Computed values

| formula | system | theory | remark | Si 2p CEBE (zero at E_V of Si, scale calibrated to one measured line) [eV] |
|---|---|---|---|---|
| SiO2/Si(111) | mean line of the regular Si atoms inside the Si in a stack | HSE06 ΔSCF | one small model of the interface | 99.15 |